Calculated properties

Q: What does DFT (LDA) give for a neutral Al vacancy in In2GaAlN4 [P3m1] (32-atom cell) (remark: doubtful: the moment doesn't fit the electron count, so bands are partly filled on this k-mesh)?
A: The net spin moment of the cell is 2.669 μB and the largest spin moment on one atom is 0.228 μB.

Task: estimate the DFT-r2SCAN result for a substitutional lead impurity at the indium site (Pb_{In}) (next to 3 P and 1 Sb) in In4Al4P4Sb3As [R3m] (1-in-8 replacement) (remark: doubtful: it includes the strain energy of another functional's geometry).
Answer: substitution energy 1.49 eV

Q: What does DFT-PBE give for KSi3P3 [Pnma]?
A: The volume is 24.0 Å³/atom.

Task: estimate the DFT (LDA) result for a (10-10)-oriented surface of CaGa2 [P63/mmc] (slab thickness = 3.8 Å).
Answer: computed band gap 0.00 eV